Simulation summary

Calculations on a regular Si-N bond near the interface of nitrided SiO<sub>2</sub> on Si(001) (0.0 Å into the amorphous SiO2 from interface 2, total charge 0, reaction: Si-N + H2 → Si-H + H-N) with RPBE (remark: one path at one site in one model; not checked against measurements) yield an initial-state energy relative to the isolated neutral site and gas-phase H<sub>2</sub> of 0.94 eV, an energy of the transition state with respect to the neutral site plus free H<sub>2</sub> of 2.47 eV and a formation energy of the final state from the neutral site and gas-phase H<sub>2</sub> of 1.46 eV.
Calculations on a single O vacancy near where noncrystalline Al<sub>2</sub>O<sub>3</sub> meets the (001) face of SnO (1.7 Å into the amorphous Al2O3 from interface 1, total charge 0, reaction: the O vacancy + H2 → 2 H on its cations) with RPBE (remark: one path at one site in one model; not checked against measurements) yield an initial-state energy relative to the isolated neutral site and gas-phase H<sub>2</sub> of 0.22 eV, an energy of the transition state with respect to the neutral site plus free H<sub>2</sub> of 0.96 eV and a formation energy of the final state from the neutral site and gas-phase H<sub>2</sub> of -0.40 eV.